{"formula": "ScInO3", "sg": "P2/m", "xc": "MACE-MPA-0 (machine-learned potential)", "formation energy per atom [eV/atom]": -2.4}
{"formula": "HfPdAgAl", "sg": "P-42m, No. 111", "xc": "MACE-MPA-0 (machine-learned potential)", "formation energy per atom [eV/atom]": -0.5}